DFT results

Q: What does PET-OMat-S (machine-learned potential) give for CdSnSTe (space group R3m, rhombohedral)?
A: The atomic volume is 27.0 A^3/atom.

Q: What does CHGNet 0.3.0 (machine-learned potential) give for MnPb4 (space group Fmmm, orthorhombic) (-2% biaxial strain in the (001) plane) (remark: not the ground state)?
A: The ΔE vs. the undeformed cell is 3.414 meV per atom and the mean in-plane stress (negative in compression) is -0.980 GPa.

Task: estimate the PBEsol+DMFT result for VSi2C3 (space group Cmc21) (Cmc21 order with 33% unlike pairs).
Answer: calculated band gap 0.00 eV

Q: What does PET-OMAD-S (machine-learned potential) give for ScV2Ga4 (space group I4/mmm) (at 8 GPa)?
A: The atomic volume is 14.2 A^3/atom.

Q: What does DFT-PBEsol give for W3CoNi4 (space group P4/mmm, tetragonal) (remark: doubtful)?
A: The spin-orbit-induced magnetic anisotropy energy (positive for an easy axis) is -0.036 meV per atom and the magnetocrystalline anisotropy energy per unit volume (positive values favor an easy axis) is -0.471 MJ/m³.

Task: estimate the DFT-PBEsol result for ZrIr6Al (space group P4/mmm, tetragonal) (+2% uniaxial strain along [001], other dimensions held).
Answer: N(E) within ~0.2 eV of E_F 0.888 states/eV per atom, ΔE vs. the undeformed cell 7.302 meV per atom and stress along the uniaxial loading direction (positive for tension) 7.575 GPa

Q: What does hybrid DFT (HSE06) give for In4GaP3As2 (space group Imm2, orthorhombic)?
A: The energy at which optical absorption first reaches 10 per micrometre is 2.391 eV, the reflectance (589 nm) is 31.92 %, the 589 nm refractive index is 3.573, the Im(ñ) at 589 nm is 0.284, the 193 nm refractive index is 1.701 and the Im(ñ) at 193 nm is 2.642.

Q: What does hybrid DFT (HSE06) give for CoCuO4 (space group I41md, tetragonal) (at 12 GPa)?
A: The atomic volume is 8.4 A^3/atom.

Task: estimate the hybrid DFT (HSE06) result for Ir2Ga2Sn (space group P-3m1, trigonal).
Answer: frequency of the lowest Γ-point optical mode (negative values denote imaginary frequencies) 87.44 cm-1

Q: What does DFT-PBEsol give for Pd3InSn2 (space group P6/mmm, hexagonal)?
A: The mass density is 9.275 g/cm^3, the mean nearest-neighbour (NN) spacing is 2.748 Å, the a-axis lattice constant is 5.609 Å, the c is 4.413 Å and the ⟨d⟩ from the Pd site to its 10 NNs is 2.777 Å.

Task: estimate the SevenNet-l3i5 (machine-learned potential) result for Bi6O8S (space group R-3, rhombohedral).
Answer: bulk modulus K 13 GPa

Task: estimate the r2SCAN0 result for MgZnSn2As4 (space group Aem2, orthorhombic).
Answer: calculated band gap 1.43 eV

Task: estimate the hybrid DFT (HSE06) result for Sr2SiH8 (space group C2/m, monoclinic).
Answer: calculated smallest direct gap 3.963 eV

Task: estimate the DFT-PBEsol result for MnS (space group P63/mmc) (remark: not the ground state).
Answer: N(E) within ~0.2 eV of E_F 0.608 states/eV per atom, average v_F 3.403 10⁵ m/s, spin polarisation of the electronic states near the Fermi level -17.13 %, Voigt–Reuss–Hill shear modulus 88.90 GPa, Young's modulus (Voigt–Reuss–Hill average) 223.1 GPa and elastic tensor component C11 239.3 GPa

Task: estimate the LAK result for ZrTi2PdSi4 (space group Pm, monoclinic).
Answer: N(E) within ~0.2 eV of E_F 0.404 states/eV per atom

Q: What does DFT (r2SCAN) give for Ag3CuS2 (space group I41/a, tetragonal) (+1.6% biaxial strain in the (001) plane, other dimensions held)?
A: The median photon energy hν for optical transitions is 4.141 eV, the ΔE vs. the undeformed cell is 2.062 meV per atom and the mean in-plane stress (negative in compression) is 1.218 GPa.